First-principles data

Compound & Symmetry & System & Method & Vacancy-induced change in total magnetic moment [μB] \\
\hline
Y$_3$AlO$_6$ & Cmc2$_1$ & neutral oxygen monovacancy (V$_\text{O}$) & DFT-r2SCAN & 0.00 \\